Within r2SCAN+U shifted to the HSE06 gap, Na2Ni2PtO6 in C2/m is found to have a theoretical excess of the optical onset over the energy gap of 0.08 eV, an absorption threshold for vertical transitions at α = 10 μm⁻¹ of 2.28 eV, a direct absorption coefficient at 589 nm of 0.00 per μm and an ideal solar cell efficiency for a 0.5 μm thick absorber with direct absorption only of 18.4 %.

Within r2SCAN+rVV10 shifted to the HSE06 gap, TcBr2 in C2/m is found to have a theoretical excess of the optical onset over the energy gap of 0.61 eV, an absorption threshold for vertical transitions at α = 10 μm⁻¹ of 2.97 eV, a direct absorption coefficient at 589 nm of 0.020 per μm and an ideal solar cell efficiency for a 0.5 μm thick absorber with direct absorption only of 10.9 %.

FeO₆SrTe₂ in C2/c was studied in r2SCAN+U shifted to the HSE06 gap, where its theoretical excess of the optical onset over the energy gap equals 0.07 eV, its absorption threshold for vertical transitions at α = 10 μm⁻¹ equals 4.58 eV, its direct absorption coefficient at 589 nm equals 0.00 per μm and its ideal solar cell efficiency for a 0.5 μm thick absorber with direct absorption only equals 4.1 %.

Within r2SCAN shifted to the HSE06 gap, N₂PaPuSe in I4mm is found to have a theoretical excess of the optical onset over the energy gap of 0.17 eV, an absorption threshold for vertical transitions at α = 10 μm⁻¹ of 1.81 eV, a direct absorption coefficient at 589 nm of 20 per μm and an ideal solar cell efficiency for a 0.5 μm thick absorber with direct absorption only of 24.8 %.

K₂MoS₄ in Pnma was studied in r2SCAN+rVV10 shifted to the HSE06 gap, where its theoretical excess of the optical onset over the energy gap equals 0.20 eV, its absorption threshold for vertical transitions at α = 10 μm⁻¹ equals 2.56 eV, its direct absorption coefficient at 589 nm equals 0.00 per μm and its ideal solar cell efficiency for a 0.5 μm thick absorber with direct absorption only equals 15.5 %.

DyLiS₄Zr in Imma was studied in r2SCAN shifted to the HSE06 gap (remark: 4f levels left out), where its theoretical excess of the optical onset over the energy gap equals 0.24 eV, its absorption threshold for vertical transitions at α = 10 μm⁻¹ equals 2.98 eV, its direct absorption coefficient at 589 nm equals 0.38 per μm and its ideal solar cell efficiency for a 0.5 μm thick absorber with direct absorption only equals 16.5 %.

La3PO3 in C2/m was studied in r2SCAN shifted to the HSE06 gap, where its theoretical excess of the optical onset over the energy gap equals 0.11 eV, its absorption threshold for vertical transitions at α = 10 μm⁻¹ equals 2.37 eV and its ideal solar cell efficiency for a 0.5 μm thick absorber with direct absorption only equals 21.4 %.

1T-S₂Ti in P3̄m1 was studied in r2SCAN+rVV10 shifted to the HSE06 gap, where its theoretical excess of the optical onset over the energy gap equals 0.54 eV, its absorption threshold for vertical transitions at α = 10 μm⁻¹ equals 1.25 eV, its direct absorption coefficient at 589 nm equals 33 per μm and its ideal solar cell efficiency for a 0.5 μm thick absorber with direct absorption only equals 13.0 %.

Within r2SCAN+rVV10 shifted to the HSE06 gap, KPPb in P6₃mc is found to have a theoretical excess of the optical onset over the energy gap of 0.12 eV, an absorption threshold for vertical transitions at α = 10 μm⁻¹ of 2.03 eV, a direct absorption coefficient at 589 nm of 12 per μm and an ideal solar cell efficiency for a 0.5 μm thick absorber with direct absorption only of 25.1 %.

CsBiCuBr6 in P1 was studied in r2SCAN+rVV10 shifted to the HSE06 gap, where its theoretical excess of the optical onset over the energy gap equals 0.16 eV, its absorption threshold for vertical transitions at α = 10 μm⁻¹ equals 2.00 eV, its direct absorption coefficient at 589 nm equals 12 per μm and its ideal solar cell efficiency for a 0.5 μm thick absorber with direct absorption only equals 24.8 %.

Within r2SCAN+rVV10 shifted to the HSE06 gap, C₁₂H₁₀BiI₃N₂ in P1̄ is found to have a theoretical excess of the optical onset over the energy gap of 0.03 eV, an absorption threshold for vertical transitions at α = 10 μm⁻¹ of 3.09 eV, a direct absorption coefficient at 589 nm of 0.00 per μm and an ideal solar cell efficiency for a 0.5 μm thick absorber with direct absorption only of 7.7 %.

KRbTe₂ in P6̄2m was studied in r2SCAN+rVV10 shifted to the HSE06 gap, where its theoretical excess of the optical onset over the energy gap equals 2.05 eV, its absorption threshold for vertical transitions at α = 10 μm⁻¹ equals 3.26 eV, its direct absorption coefficient at 589 nm equals 0.28 per μm and its ideal solar cell efficiency for a 0.5 μm thick absorber with direct absorption only equals 4.3 %.